Simulation summary

Task: estimate the PET-OMAD-S (machine-learned potential) result for MgHfGa2 [P4/mmm].
Answer: elastic constant C44 54.10 GPa, Poisson's ratio (Hill average) 0.238, longitudinal speed of sound in a polycrystal 4.249 km/s, transverse speed of sound in a polycrystal 2.492 km/s and elastic Debye temperature 318.1 K

Q: What does GFN1-xTB (tight binding) give for Pb4MgTeSe4 [I4/m]?
A: The elastic constant C44 is 14.59 GPa, the Poisson's ratio (Hill average) is 0.286, the longitudinal speed of sound in a polycrystal is 3.880 km/s, the transverse speed of sound in a polycrystal is 2.125 km/s and the elastic Debye temperature is 240.2 K.

Task: estimate the PBEsol result for KAgH3 [I4/mmm].
Answer: elastic constant C44 24.45 GPa, highest zone-centre vibration of the computed cell 1378 cm⁻¹, Poisson's ratio (Hill average) 0.202, longitudinal speed of sound in a polycrystal 3.092 km/s, transverse speed of sound in a polycrystal 1.891 km/s and elastic Debye temperature 266.2 K

Q: What does PET-MAD-S 1.6+D3(BJ) (machine-learned potential) give for Ga7As6Bi [I-4m2]?
A: The elastic constant C44 is 50.44 GPa, the Poisson's ratio (Hill average) is 0.243, the longitudinal speed of sound in a polycrystal is 4.412 km/s, the transverse speed of sound in a polycrystal is 2.569 km/s and the elastic Debye temperature is 295.7 K.

Task: estimate the SevenNet-0 (machine-learned potential) result for MgHgZn2Te4 [I-42m].
Answer: elastic constant C44 17.10 GPa, highest zone-centre vibration of the computed cell 244.4 cm⁻¹, Poisson's ratio (Hill average) 0.355, longitudinal speed of sound in a polycrystal 3.156 km/s, transverse speed of sound in a polycrystal 1.494 km/s and elastic Debye temperature 156.9 K

Q: What does vdW-DF give for LaAgO [P4/nmm]?
A: The elastic constant C44 is 7.70 GPa, the Poisson's ratio (Hill average) is 0.335, the longitudinal speed of sound in a polycrystal is 3.305 km/s, the transverse speed of sound in a polycrystal is 1.645 km/s and the elastic Debye temperature is 194.0 K.

Task: estimate the PBEsol result for YPdP [F-43m].
Answer: elastic constant C44 40.07 GPa, Poisson's ratio (Hill average) 0.358, longitudinal speed of sound in a polycrystal 5.032 km/s, transverse speed of sound in a polycrystal 2.365 km/s and elastic Debye temperature 293.8 K

Task: estimate the MACE-MPA-0 (machine-learned potential) result for Mg4LaCd [P4/mmm].
Answer: elastic constant C44 29.82 GPa and Poisson's ratio (Hill average) 0.322

Task: estimate the CHGNet 0.3.0 (machine-learned potential) result for K3WO3F3 [R3].
Answer: elastic constant C44 13.87 GPa, Poisson's ratio (Hill average) 0.310, longitudinal speed of sound in a polycrystal 3.219 km/s, transverse speed of sound in a polycrystal 1.689 km/s and elastic Debye temperature 213.9 K

Task: estimate the PBEsol result for Mg3GeSe4 [I-42m].
Answer: elastic constant C44 -0.72 GPa

Task: estimate the PET-OMAD-S (machine-learned potential) result for Mg2CuInSe4 [I-42m].
Answer: elastic constant C44 22.64 GPa, Poisson's ratio (Hill average) 0.360, longitudinal speed of sound in a polycrystal 4.064 km/s, transverse speed of sound in a polycrystal 1.899 km/s and elastic Debye temperature 217.4 K

Task: estimate the PET-OMat-S (machine-learned potential) result for BeAg2SiSe4 [I-4].
Answer: elastic constant C44 22.41 GPa, Poisson's ratio (Hill average) 0.341, longitudinal speed of sound in a polycrystal 4.000 km/s, transverse speed of sound in a polycrystal 1.966 km/s and elastic Debye temperature 231.4 K

Q: What does PET-MAD-S 1.6 (machine-learned potential) give for Al8NP7 [P-4m2]?
A: The elastic constant C44 is 72.79 GPa, the Poisson's ratio (Hill average) is 0.246, the Vickers hardness (empirical estimate) is 8.401 GPa, the longitudinal speed of sound in a polycrystal is 8.212 km/s, the transverse speed of sound in a polycrystal is 4.768 km/s and the elastic Debye temperature is 590.9 K.

Q: What does PET-MAD-S 1.6 (machine-learned potential) give for Ga7P5Sb2 [R3m]?
A: The elastic constant C44 is 37.71 GPa, the Poisson's ratio (Hill average) is 0.247, the Vickers hardness (empirical estimate) is 6.214 GPa, the longitudinal speed of sound in a polycrystal is 5.117 km/s, the transverse speed of sound in a polycrystal is 2.967 km/s and the elastic Debye temperature is 347.3 K.

Task: estimate the HSE12 result for BaZnSi [P-6m2].
Answer: elastic constant C44 28.62 GPa, Poisson's ratio (Hill average) 0.199, longitudinal speed of sound in a polycrystal 4.456 km/s, transverse speed of sound in a polycrystal 2.731 km/s and elastic Debye temperature 299.3 K

Task: estimate the PET-OMat-S+D3(BJ) (machine-learned potential) result for Be2CdHgS4 [I-4].
Answer: elastic constant C44 45.07 GPa, Poisson's ratio (Hill average) 0.308, longitudinal speed of sound in a polycrystal 4.872 km/s, transverse speed of sound in a polycrystal 2.565 km/s and elastic Debye temperature 321.6 K

Task: estimate the MACE-MPA-0 (machine-learned potential) result for Ba2SrZrAl2O9 [P-3m1].
Answer: elastic constant C44 65.58 GPa, highest zone-centre vibration of the computed cell 677.5 cm⁻¹, energy of mixing from Sr3ZrAl2O9 and Ba3ZrAl2O9 in the P-3m1 structure 1.946 meV/atom, Poisson's ratio (Hill average) 0.293, longitudinal speed of sound in a polycrystal 6.468 km/s and transverse speed of sound in a polycrystal 3.502 km/s

Task: estimate the PBEsol result for FrBaF3 [R3c].
Answer: elastic constant C44 9.57 GPa, highest zone-centre vibration of the computed cell 379.7 cm⁻¹, Poisson's ratio (Hill average) 0.367, longitudinal speed of sound in a polycrystal 2.853 km/s, transverse speed of sound in a polycrystal 1.309 km/s and elastic Debye temperature 150.8 K

Task: estimate the HSE06 result for CaYCuGa [F-43m].
Answer: elastic constant C44 44.69 GPa, Poisson's ratio (Hill average) 0.258, longitudinal speed of sound in a polycrystal 4.489 km/s, transverse speed of sound in a polycrystal 2.562 km/s and elastic Debye temperature 298.7 K

Q: What does PET-OMat-S (machine-learned potential) give for Mg2Y3Ag [P4/mmm]?
A: The elastic constant C44 is 34.06 GPa, the Poisson's ratio (Hill average) is 0.281, the longitudinal speed of sound in a polycrystal is 4.153 km/s, the transverse speed of sound in a polycrystal is 2.292 km/s and the elastic Debye temperature is 256.1 K.

Task: estimate the PET-OMat-S (machine-learned potential) result for Sr4Ir4TlCdSi2 [I4mm].
Answer: elastic constant C44 22.00 GPa, Poisson's ratio (Hill average) 0.227, longitudinal speed of sound in a polycrystal 3.254 km/s, transverse speed of sound in a polycrystal 1.933 km/s and elastic Debye temperature 218.8 K

Task: estimate the SevenNet-0 (machine-learned potential) result for BaMnP [P4/nmm].
Answer: elastic constant C44 3.13 GPa and Poisson's ratio (Hill average) 0.292

Q: What does r2SCAN give for In2Al2PBi3 [P-4m2]?
A: The elastic constant C44 is 30.52 GPa, the Poisson's ratio (Hill average) is 0.281, the longitudinal speed of sound in a polycrystal is 3.578 km/s, the transverse speed of sound in a polycrystal is 1.975 km/s and the elastic Debye temperature is 206.6 K.

Task: estimate the SevenNet-0 (machine-learned potential) result for MoAl4 [I4/m] (remark: doubtful: it relaxed to a cell whose proportions differ from the given one's by over 8%).
Answer: elastic constant C44 10.30 GPa, Poisson's ratio (Hill average) 0.441, longitudinal speed of sound in a polycrystal 5.486 km/s, transverse speed of sound in a polycrystal 1.782 km/s and elastic Debye temperature 243.0 K

Task: estimate the PET-MAD-S 1.6 (machine-learned potential) result for RbPbSbBr6 [P312].
Answer: elastic constant C44 5.79 GPa, highest zone-centre vibration of the computed cell 158.5 cm⁻¹, Poisson's ratio (Hill average) 0.360, longitudinal speed of sound in a polycrystal 1.938 km/s, transverse speed of sound in a polycrystal 0.906 km/s and elastic Debye temperature 88.10 K

Q: What does r2SCAN give for RhCoAl2 [Fm-3m]?
A: The elastic constant C44 is 133.5 GPa, the Poisson's ratio (Hill average) is 0.273, the longitudinal speed of sound in a polycrystal is 6.955 km/s, the transverse speed of sound in a polycrystal is 3.890 km/s and the elastic Debye temperature is 558.4 K.

Q: What does PET-OMat-S (machine-learned potential) give for CoNi8 [I4/mmm]?
A: The elastic constant C44 is 134.7 GPa, the Poisson's ratio (Hill average) is 0.290, the longitudinal speed of sound in a polycrystal is 6.053 km/s, the transverse speed of sound in a polycrystal is 3.289 km/s and the elastic Debye temperature is 494.7 K.

Task: estimate the PET-OMAD-S (machine-learned potential) result for Ti2RuZn [P4/mmm].
Answer: elastic constant C44 80.24 GPa, Poisson's ratio (Hill average) 0.292, longitudinal speed of sound in a polycrystal 5.783 km/s, transverse speed of sound in a polycrystal 3.134 km/s and elastic Debye temperature 426.3 K

Q: What does MACE-MPA-0 (machine-learned potential) give for Ag4CuAu3Bi4 [I-42m]?
A: The elastic constant C44 is 9.02 GPa, the Poisson's ratio (Hill average) is 0.415, the longitudinal speed of sound in a polycrystal is 2.505 km/s, the transverse speed of sound in a polycrystal is 0.955 km/s and the elastic Debye temperature is 113.8 K.

Q: What does PET-OMat-S (machine-learned potential) give for Nb4TaCN4 [P-6m2]?
A: The elastic constant C44 is 176.5 GPa, the Poisson's ratio (Hill average) is 0.236, the longitudinal speed of sound in a polycrystal is 7.898 km/s, the transverse speed of sound in a polycrystal is 4.642 km/s and the elastic Debye temperature is 684.6 K.

Q: What does MACE-MPA-0 (machine-learned potential) give for Y6Pd2LiHg3 [I4mm]?
A: The elastic constant C44 is 29.37 GPa, the Poisson's ratio (Hill average) is 0.314, the longitudinal speed of sound in a polycrystal is 3.562 km/s, the transverse speed of sound in a polycrystal is 1.856 km/s and the elastic Debye temperature is 213.5 K.

Q: What does HSE06 give for Ni2In2Sb [P-3m1]?
A: The elastic constant C44 is 34.13 GPa, the Poisson's ratio (Hill average) is 0.363, the longitudinal speed of sound in a polycrystal is 4.039 km/s, the transverse speed of sound in a polycrystal is 1.871 km/s and the elastic Debye temperature is 239.7 K.